{"formula": "La2ZrTiO7", "sg": "Cmc21", "xc": "MACE-MPA-0 (machine-learned potential)", "formation energy from the elements [eV/atom]": -3.5}
{"formula": "Mo4S2Se3Te3", "sg": "Pm", "case": "-0.75% uniaxial strain along [100]", "xc": "PBE+D3(BJ)", "average volume per atom [Å^3/atom]": 21}
{"formula": "HfN", "sg": "Fm-3m", "case": "constrained to the TiN lattice", "measured": "unstrained HfN (rock salt, Fm-3m): bulk modulus = 306 GPa", "xc": "MACE-MPA-0 (machine-learned potential)", "bulk modulus K [GPa]": 576}
{"formula": "MoSn3S8", "sg": "R-3m", "case": "biaxially strained by -1.2% in the (11-20) plane", "xc": "RPBE", "remark": "doubtful: the run may have ended in a false, metastable or unconverged electronic or spin state", "net magnetic moment μ [μB per atom]": 0.0}
{"formula": "TiSn2GeO8", "sg": "P-1", "xc": "DFT (PBEsol)", "a-axis length [Å]": 4.674, "b lattice parameter [Å]": 5.528, "unit-cell parameter c [Å]": 5.546, "calculated density [g/cc]": 6.098, "average nearest-neighbour interatomic distance [Å]": 1.939}
{"formula": "Ge2BiSbTe5", "sg": "P1", "xc": "DFT (PBE)", "a-axis length [Å]": 6.224, "b lattice parameter [Å]": 7.480, "unit-cell parameter c [Å]": 7.525, "calculated density [g/cc]": 6.236, "average nearest-neighbour interatomic distance [Å]": 2.861}
{"formula": "Ag3Au3Sn2", "sg": "Pm", "xc": "DFT (PBEsol)", "average volume per atom [Å^3/atom]": 18}
{"formula": "Nb3AlC2", "sg": "P63/mmc", "xc": "DFT-LDA", "electronic DOS in a window of about ±0.4 eV centered on the Fermi energy [states/eV per atom]": 0.288}
{"formula": "Fe2MnNi", "sg": "P2/m", "xc": "MACE-MPA-0 (machine-learned potential)", "remark": "not the ground state; without LO-TO splitting", "highest optical phonon frequency at Γ [cm-1]": 256}
{"formula": "Ca3Ce3Sn2", "sg": "Pmmm", "xc": "PET-OMat-S (machine-learned potential)", "remark": "without LO-TO splitting", "highest optical phonon frequency at Γ [cm-1]": 202}
{"formula": "β-NiAl", "case": "+1% strain applied along the [111] axis", "xc": "EAM (force field)", "frequency of the lowest Γ-point optical mode (negative values denote imaginary frequencies) [cm-1]": 310.5}
{"formula": "Li4AgF5", "sg": "R-3m", "case": "biaxially strained by +2% in the (0001) plane", "xc": "DFT-LDA", "average volume per atom [Å^3/atom]": 9}